Calculated properties

At the r²SCAN+rVV10 level, initially unpassivated molybdenum (110) surface with hydrogen adsorbed to an areal density of 3.6 atoms/nm² (A = 0.84 nm² per surface cell) (remark: from a provisional projection) shows a ⟨ICOHP⟩ of H–Mo bonds, added H bound to 3 Mo of -1.59 eV and a mean hydrogen–molybdenum bond order (ICOBI) for added hydrogen bound to 3 Mo of 0.23.